DFT results

formula, symmetry, system, method, remark, result, experiment
InGa₃Al₂P₆, Pm, +1% uniaxial strain along [010], r2SCAN meta-GGA, -, hole effective mass mh* harmonically averaged over directions 0.275 m0, -
Sn₂Si₂CGe₃, Amm2, +1% uniaxial strain along [010], DFT-LDA, -, calculated VBM–CBM gap 0.00 eV, -
h-MgO, P63/mmc, +2.25% uniaxial strain along [0001], GW (G0W0 from PBE), -, calculated VBM–CBM gap 5.33 eV, "unstrained MgO (rocksalt, Fm-3m): band gap = 7.5 eV (direct)"
Au2SnCO, Amm2, -, GGA-PBEsol, doubtful, electronic DOS in a window of about ±0.2 eV centered on the Fermi energy 0.311 states/eV per atom, -
VPtS2Se2, Pm, -, PBE+D3(BJ), -, average distance from the V site to its 6 nearest neighbors 2.440 Å, -
Ca₂BiTaO₆, I4/m, on the lattice of Pb2BiTaO6, DFT-LDA, -, calculated VBM–CBM gap 2.48 eV, -
Ca₄Bi₂O, I4/mmm, -, HSE06 hybrid DFT, -, calculated VBM–CBM gap 1.51 eV, -
SnMoSe₄, P2/m, -, vdW-DF, -, heat of formation -0.32 eV atom⁻¹, -
Pb₂TiSnO₆, I4mm, -, GGA-PBEsol, -, V/N 12.9 Å³/atom, -
Ga₄SnO₈, C2/m, +3% biaxial strain in the (100) plane, GGA-PBE, -, d_max from O to its first coordination shell 2.158 Å; strain perpendicular to the (100) plane -3.506 %, -
Y₂ScAlO₆, P4/mmm, -, GGA-PBE, -, heat of formation -3.12 eV atom⁻¹, -
VMnAs, P4/nmm, "+2.25% biaxial strain in the (100) plane, other dimensions held", GGA-PBE, -, net spin moment 0.94 μB per atom, -